compound; space group; system; functional; remark; result; measured
Zn2Be2Se3S; C2; -; r²SCAN; -; magnetic moment 0.00 μB per atom; -
rhombohedral diarsenic tritelluride; -; -; r2SCAN+D4; -; formation energy 0.02 eV per atom; As2Te3 (C2/m): formation enthalpy = -9 kcal/mol (298 K)
AgCu4ZnO8; I-4m2; (110)-oriented surface; r²SCAN; -; work function 5.65 eV; -
Tb2FeSe4; Pnma; -; r²SCAN; 4f moments left out; magnetic moment 0.00 μB per atom; -